First-principles data

Calculations on the reaction Ge2H6(g) → Ge2H5* + H* (dissociative adsorption) at two neighbouring top atoms (bare Si and bare Si) on otherwise H-passivated Si(111) surface (1.15 nm² cell) with transition-state theory on HSE06-D3(BJ)//r2SCAN+rVV10 (remark: r2SCAN+rVV10 missed its lab check on barriers) yield a log10 of the gas-surface reaction rate in s⁻¹ per free site at a reactant gas pressure of 1 Torr and 400 °C of 4.3, a log10 of the gas-surface reaction rate in s⁻¹ per free site at a reactant gas pressure of 1 Torr and 600 °C of 3.7, a log10 of the gas-surface reaction rate in s⁻¹ per free site at a reactant gas pressure of 1 Torr and 800 °C of 3.4, a log10 of the gas-surface reaction rate in s⁻¹ per free site at a reactant gas pressure of 1 Torr and 1000 °C of 3.2, a base-10 logarithm of the rate constant (s⁻¹) at 400 °C, with the adsorbed state as the initial state of 11.4 and a base-10 logarithm of the rate constant (s⁻¹) at 600 °C, with the adsorbed state as the initial state of 11.6.
Calculations on the reaction O-SiPh(OMe)2* + H2O → O-Si(OH)(OMe)2* + C6H6 (co-reactant's ligand exchange; following O-H* + SiPh(OMe)3 → O-SiPh(OMe)2* + MeOH; the grafted Si is bonded to one O of the surface) on α-cristobalite SiO2(101) with 4.9 single silanols per nm² (1.63 nm² cell) with transition-state theory on ωB97M-V//r2SCAN+rVV10 with a CCSD(T) cluster correction (remark: r2SCAN+rVV10 missed its lab check on barriers) yield a log10 of the gas-surface reaction rate in s⁻¹ per free site at a reactant gas pressure of 1 Torr and 100 °C of -20.8, a log10 of the gas-surface reaction rate in s⁻¹ per free site at a reactant gas pressure of 1 Torr and 200 °C of -16.1, a log10 of the gas-surface reaction rate in s⁻¹ per free site at a reactant gas pressure of 1 Torr and 300 °C of -13.0, a log10 of the gas-surface reaction rate in s⁻¹ per free site at a reactant gas pressure of 1 Torr and 400 °C of -10.8, a base-10 logarithm of the rate constant (s⁻¹) at 100 °C, with the adsorbed state as the initial state of -18.2 and a base-10 logarithm of the rate constant (s⁻¹) at 200 °C, with the adsorbed state as the initial state of -11.6.
Calculations on the reaction GeH4(g) + Cl* → H* + GeH3Cl(g) (exchange with a surface group; the two bonds swap partners) at a surface Ge atom on Cl-covered Ge(111) (1.25 nm² cell) with transition-state theory on RPBE//r2SCAN+rVV10 (remark: not checked against measurements) yield a log10 of the gas-surface reaction rate in s⁻¹ per free site at a reactant gas pressure of 1 Torr and 300 °C of -18.1, a log10 of the gas-surface reaction rate in s⁻¹ per free site at a reactant gas pressure of 1 Torr and 400 °C of -15.0 and a log10 of the gas-surface reaction rate in s⁻¹ per free site at a reactant gas pressure of 1 Torr and 500 °C of -12.7.
Calculations on the etch step (*N)2Si(OH)2 + HCOOH(g) → (*N)Si(OCHO)(OH)2 + *NH (HCOOH breaking the Si-N back bond; once the site has reacted with 1 H2O; the site also has a dative bond to *NH2) on β-Si3N4(0001) terminated with 6.0 NH2/nm² and 6.0 NH/nm² (1.50 nm² cell) with transition-state theory on rev-vdW-DF2//r2SCAN+rVV10 (remark: r2SCAN+rVV10 missed its lab check on barriers) yield a log10 of the rate of passing over the activation barrier in s⁻¹ per available site, gas reactant at 1 Torr, 25 °C of -35.6, a log10 of the rate of passing over the activation barrier in s⁻¹ per available site, gas reactant at 1 Torr, 250 °C of -20.2, a log10 of the rate of passing over the activation barrier in s⁻¹ per available site, gas reactant at 1 Torr, 600 °C of -11.8, a base-10 logarithm of the forward rate constant in s⁻¹ at 25 °C, with the adsorbed state as the initial state of -35.4, a base-10 logarithm of the forward rate constant in s⁻¹ at 250 °C, with the adsorbed state as the initial state of -15.2 and a base-10 logarithm of the forward rate constant in s⁻¹ at 600 °C, with the adsorbed state as the initial state of -4.4.
With transition-state theory on rev-vdW-DF2//r2SCAN+rVV10, we obtain for the reaction SnH4(g) → SnH3* + H* (dissociative adsorption) at neighbouring atoms of two dimers in one row (bare Ge and bare Ge) on clean Si(001)-2×1 (2.36 nm² cell) (remark: r2SCAN+rVV10 missed its lab check on barriers; a barrierless path may exist; a state with two lone dangling bonds may have a lower, spin-polarized form) a log10 of the gas-surface reaction rate in s⁻¹ per free site at a reactant gas pressure of 1 Torr and 400 °C of 4.0, a log10 of the gas-surface reaction rate in s⁻¹ per free site at a reactant gas pressure of 1 Torr and 600 °C of 3.7, a log10 of the gas-surface reaction rate in s⁻¹ per free site at a reactant gas pressure of 1 Torr and 800 °C of 3.5, a log10 of the gas-surface reaction rate in s⁻¹ per free site at a reactant gas pressure of 1 Torr and 1000 °C of 3.4, a base-10 logarithm of the rate constant (s⁻¹) at 400 °C, with the adsorbed state as the initial state of 10.5 and a base-10 logarithm of the rate constant (s⁻¹) at 600 °C, with the adsorbed state as the initial state of 10.8.